DFT results

a-HfO2 slab with 6.7 surface OH per nm², H2 adsorbed on a full inhibitor layer of bis(dimethylamino)dimethylsilane (bound by SiMe2(NMe2)2 + H* → SiC4H12N* + C2H7N; 1.7 per nm²), cell footprint 1.19 nm² by rev-vdW-DF2//r²SCAN+rVV10 (remark: r2SCAN+rVV10 missed its lab check on layers' densities and losses; one patch of a glass that a learned potential made) -> non-dissociative adsorption energy (negative if bound) -0.07 eV
ZrSi2 in Cmcm, randomly placed Si vacancies, 2.9 per 100 lattice sites, or 4% of the Si sites by DFT (PBEsol) -> shortest Zr–Zr distance 3.46 angstrom, smallest separation between any zirconium atom and its nearest silicon neighbour 2.65 angstrom, shortest Si–Si distance 2.36 angstrom
Mo substituting for Si at the coincidence interface of tetragonal MoSi2(110) with Si-terminated 3C-SiC(111), substituting for Si 0.7 Å from the interface plane, one antisite atom per 0.71 nm², matched at 4:9 surface cells, rotated by 0.1°, SiC strained by -2% and -2.3% by DFT (r2SCAN) (remark: not checked against measurements; an idealized interface, with no sites tried inside the SiC) -> segregation energy from substitutional solution in the MoSi2 bulk (negative when the solute is bound) -2.93 eV
2×1 reconstruction of the clean Si(001) surface, reaction Si2H6(g) → Si2H5* + H* (dissociative adsorption) at facing atoms of two dimer rows (bare Si and bare Si), cell cross-section 2.36 nm² parallel to the surface by r²SCAN+rVV10 -> zero-point vibrational energy (ZPVE) correction to the adsorption energy of the reactant before it reacts 0.02 eV
perovskite CaZrO3, (110) film at 0% biaxial strain, space group P-1 by HSE06 on r²SCAN+rVV10 geometries (remark: not checked against measurements) -> theoretical band gap Eg 5.63 eV
the gas-phase dissociative ionization e⁻ + AlCl2Br → AlCl2⁺ + Br + 2 e⁻ by PBE0-D3(BJ)//ωB97X-D3(BJ) (remark: not checked against measurements) -> 0 K thermochemical threshold energy 12.08 eV
Ru(0001) with a quarter monolayer of atomic oxygen adsorbed at hcp hollows in a (2×2) arrangement, O atom (in CH3O3S; bonded to S, and to Ru of the surface; one of 3 alike) of reacted MeSO3H (split into CH3O3S (on Ru) and H (on O)), surface coverage 0.99 nm⁻² by RPBE ΔSCF on r²SCAN+rVV10 geometries (remark: its lab check passed, but had no case like this; other products may be lower) -> O 1s BE (vs. EF, one-point calibration to experiment) 532.12 eV
N-N bond scission in adsorbed N2 to give 2 N* on Mo(110) precovered by 23.2 B nm⁻², 1.12 nm² of surface per periodic cell by rev-vdW-DF2 (remark: not checked against measurements) -> ΔEr (each adsorbed species calculated separately) -2.15 eV
InF3(01-12), reaction In(C2H5)3* → In vacancy + In(C2H5)3(g) at a top In atom (originally bonded to 6 F), 1.17 nm² cell by r²SCAN+rVV10 (remark: not checked against measurements; a ligand is more a radical than an anion; a state may be metastable; electrons also move or pair; its electronic state is in doubt) -> desorption energy (E_des) of the etch product 0.78 eV
perovskite BaTiO3 with 2 Al for Ti and 1 O vacancy in 8 formula units, lowest arrangement found, stress-free, space group P4mm by r²SCAN+rVV10 (remark: not checked against measurements) -> greatest distance of any O atom from its ideal site 0.11 angstrom
gallium(III) nitride (GaN), Fe-on-Ga substitution paired with a N vacancy, charge +3, spin 5/2, about C3v symmetry, nucleus: N with 1 Fe at 1.90 Å and 3 Ga at 1.94 to 2.00 Å, 1.9 Å from the atom with the most spin, mean of 3 alike by PBEsol on HSE06 geometries -> isotropic hyperfine parameter A_iso of ¹⁴N 2.87 MHz, ¹⁴N anisotropic hyperfine constant b (A∥ = a + 2b) 0.67 MHz, ¹⁴N NQCC -0.83 MHz, net spin within the atom's Voronoi cell 0.235 electrons
zinc(II) oxide (ZnO), Ga-on-Zn substitution paired with a Zn vacancy, charge +1, spin 1, about Cs symmetry, nucleus: Zn with 4 O at 1.94 to 2.00 Å, 2.0 Å from the atom with the most spin, mean of 2 alike, the higher in isotropic coupling's size of 2 such by DD-PBE0 on HSE06 geometries (remark: the isotropic part lacks core polarization) -> isotropic part of the zinc-67 hyperfine coupling -9.99 MHz, ⁶⁷Zn dipolar hyperfine coupling T (A∥ = a_iso + 2T) -1.02 MHz
cubic boron monoarsenide, C-on-As substitution, charge -1, atom: B with 1 C at 1.73 Å and 3 As at 2.14 Å, 1.7 Å from the defect by PBEsol ΔSCF on r²SCAN geometries (remark: such values missed their lab check, which had only other elements) -> binding-energy shift of the B 1s photoemission peak from its position in the defect-free material -0.14 eV
beta-gallia in No. 12, Ti-on-Ga substitution paired with a Ga vacancy, charge 0, spin 1, on the Ga site with 4 O at a mean 1.84 Å and the Ga site with 4 O at a mean 1.84 Å, about C2h symmetry, nucleus: Ga with 6 O at 1.92 to 2.08 Å, 1.98 Å from the atom with the most spin, mean of 4 alike by PBEsol on HSE06 geometries (remark: the isotropic part lacks core polarization) -> A_iso(⁶⁹Ga) -47.6 MHz, dipolar hyperfine coupling T(⁶⁹Ga) (A∥ = A_iso + 2T) -0.15 MHz
Pbca-phase HfO2:V (V on 12.5% of cation sites) with compensating cation vacancies on 3.12% of cation sites, fully relaxed, single Hf27V4O64 SQS by DFT-LDA (remark: not checked against measurements) -> shortest lattice parameter of the pseudocubic cell 4.895 angstrom, intermediate pseudocubic lattice constant 4.982 angstrom, longest edge of the pseudocubic cell 5.137 angstrom
InGaZnO4 (amorphous, low density, 4.75 g/cm³), O atom (bonded to 1 In, 1 Ga and 1 Zn; 3.39 Å from the defect) at an O vacancy holding one H (charge +1; as H on metal; the missing O was bonded to 2 Ga and 1 Zn; nearest metals Zn at 2.0 Å, Ga at 2.5 Å, Ga at 3.3 Å, In at 3.6 Å and In at 3.7 Å) by LAK on r²SCAN geometries (remark: such values missed their lab check; a learned potential made the glass; includes a lasting rearrangement of the glass) -> NQCC C_Q for ¹⁷O 5.21 MHz
a-In–Ga–Zn–O with cation ratio In:Ga:Zn = 1:2:1, Zn atom (neighbours O at 1.93, 1.98, 2.02 and 2.04 Å; nearest metal Ga at 2.82 Å; 3.84 Å from the defect) at an O vacancy (charge +1; the missing O was bonded to 1 In and 2 Ga; nearest metals Ga at 1.6 Å, Ga at 2.8 Å, In at 2.8 Å, In at 2.9 Å and Zn at 3.2 Å) by LAK on r²SCAN geometries (remark: a learned potential made the glass; this form is never the stable one in HSE06) -> s-orbital spin population in the atom's PAW sphere 0.003 electrons, p spin population ρp inside the atom's PAW sphere 0.000 electrons, spin-up minus spin-down d occupation in the atom's PAW sphere 0.002 electrons
wurtzite Zn0.67Mg0.33O doped with 4.17% Ca on the cation sites, fully relaxed, single Zn30Mg16Ca2O48 SQS by r²SCAN+rVV10 -> average effective coordination number of O 3.9, average length of bonds to O 1.974 angstrom
hydrogen-free silicon oxycarbide glass with 9 atomic percent carbon (simulated as Si42C10O64), reaction Si-C + H2 → Si-H + H-C of one molecule with one Si-C bond, at one 1.92 Å bond picked as typical, with the attacked Si bonded to 2 O and 2 C, and the leaving C to 4 Si at angles of 100°, 110° and 113° to the bond, with the molecule beside it, before it reacts by r²SCAN+rVV10 (remark: the glass is a bond-switching model) -> q_Bader(attacked Si) 2.99 e, partial charge (Bader) on the leaving C -2.63 e, net atomic charge of the molecule's attacking H from Bader analysis -0.11 e, QTAIM charge of the transferred H atom 0.06 e
aqueous conversion of [Fe(NH2OH)2(H2O)4]²⁺ (octahedral, quintet, ligand bound by 2 O on N, protonated at amine N ×2) to [Fe(NH2OH)2(H2O)3]²⁺ (trigonal bipyramidal, quintet, ligand bound by 2 O on N, protonated at amine N ×2), balanced by liquid water; ligand, in any protonation state: hydroxylamine by r²SCAN-D4/SMD//B3LYP-D4 with no outer waters (remark: not checked against measurements) -> standard Gibbs energy difference (products − reactants) at 25 °C 8.4 kJ/mol
adsorbed CH3C on Al-terminated Al3Ta(110) by RPBE//rev-vdW-DF2 (remark: the same calculation in rev-vdW-DF2 missed its lab check) -> formation energy relative to CH4(g) and H2(g) 2.71 eV
clean copper (111) surface, reaction Ru(EtCp)2 → C14H17Ru* + H* (by C-H scission; Ru(EtCp)2 = bis(ethylcyclopentadienyl)ruthenium) at a full inhibitor layer of butylamine (bound by BuNH2 → C4H10N* + ½ H2; 6.1 per nm²), cell footprint 1.48 nm² by optB88-vdW//r²SCAN+rVV10 (remark: not checked against measurements; a surface atom is drawn up, over an unknown barrier; an inhibitor lifts off the surface, over an unknown barrier; from a constrained structure, not a true saddle; includes a rearrangement of the surface) -> TS energy relative to separated reactants 2.37 eV, surface reaction barrier starting from the adsorbed state 2.92 eV, TS energy on the inhibited surface relative to that on the uninhibited surface, each at its best site 2.20 eV
amorphous SiO2 with 4.1 OH per nm², reaction [C4H7O2]* + Mo(CO)6 → [C4H7O2]Mo(CO)5* + CO at a full inhibitor layer of butanoic acid (bound by nPrCOOH + OH* → C4H7O2* + H2O; 3.4 per nm²), less one molecule per cell,, 1.45 nm² cell by ωB97M-V//r²SCAN+rVV10 (remark: not checked against measurements; a higher saddle may lie on the way; an unconfirmed saddle; one patch of a glass that a learned potential made; the slab has a lower form) -> TS energy relative to separated reactants 0.50 eV, surface reaction barrier starting from the adsorbed state 1.23 eV
bare a-Al2O3 surface, surface Al atom (bonded to 3 O, and to Cl of the adsorbate; 0.2 Å below the adsorbate-free surface's top heavy atom) beside reacted TiCl4 (split into Cl3Ti (on Al and O) and Cl (on Al)), surface coverage 0.90 nm⁻² by PBEsol ΔSCF on r²SCAN+rVV10 geometries (remark: its lab check passed, but had no case like this; one small patch, and a learned potential made the glass; its calibration, in a metal, may not carry over; other products may be lower) -> binding energy Eb of the aluminum 2p3/2 level with respect to the vacuum level of the surface without adsorbates (calibrated to one measured line) 80.20 eV
tetragonal ditungsten nitride (W2N) in No. 141, randomly placed Al atoms on W sites, concentration 18% on the tungsten sublattice, 12.0 per 100 sites overall, frozen ions, orientationally averaged by r²SCAN + Kubo-Greenwood on PBEsol geometries (remark: not checked against measurements) -> ρ_res 138 micro-ohm cm, ratio of residual resistivity ρ0 to defect content 12 μΩ cm per % of sites
reaction Ir(acac)3(g) + 9 NH3(g) → Ir(s) + 9 HCN(g) + 6 CO(g) + 39/2 H2(g), acac: acetylacetonate by optB88-vdW//rev-vdW-DF2 (remark: this method missed its lab check, putting depositions too far uphill) -> reaction energy (electronic) 26.98 eV, free energy change of the reaction at 200 °C, 1 bar of each gas 5.88 eV, free energy change of the reaction at 300 °C, 1 bar of each gas 2.49 eV, free energy change of the reaction at 400 °C, 1 bar of each gas -0.93 eV
5-layer stack of BN in Ab Bc Cb Ac Cb stacking, stacking sequence read from the bottom up, capital letters denote anions by DFT-LDA (remark: not checked against measurements) -> theoretical band gap Eg 3.98 eV
single Zn atom on suspended single-layer 1H-NbS2 with one V_S in the top face, at the transition state for crossing the sheet by rev-vdW-DF2 -> height relative to the layer mid-plane (negative below) -1.70 angstrom, electrons lost by Zn according to Bader charge analysis 0.73 e, Hirshfeld magnetic moment of Zn 0.00 Bohr magnetons, total magnetisation 0 Bohr magnetons, r_min(Zn–S) 2.26 angstrom, r_min(Zn–Nb) 2.91 angstrom
gas-phase ion-pair formation e⁻ + MoCl(OEt) → Mo(OEt)⁺ + Cl⁻ + e⁻ by ωB97M-V//ωB97X-D3(BJ) (remark: not checked against measurements) -> 0 K thermochemical threshold energy 7.79 eV
gas-phase DI channel e⁻ + InFBr → 2e⁻ + InF⁺ + Br by CCSD(T)//ωB97X-D3(BJ) (remark: not checked against measurements) -> 0 K thermochemical threshold energy 11.24 eV
GaF3 in amorphous form, reaction Ga(CH3)2* + F* → Ga vacancy + GaF(CH3)2(g) at a top Ga atom (originally bonded to 5 F), simulation cell with a 1.39 nm² cross-section parallel to the surface by HSE06-D3(BJ)//r²SCAN+rVV10 (remark: not checked against measurements; a state may be metastable; one site of one small amorphous model) -> desorption energy (E_des) of the etch product 2.15 eV
wurtzite AlN doped with 33.3% Gd on the cation sites, fully relaxed, single Al32Gd16N48 SQS by r²SCAN+rVV10 -> piezoelectrically stiffened longitudinal sound velocity along the c axis 6.94 km s⁻¹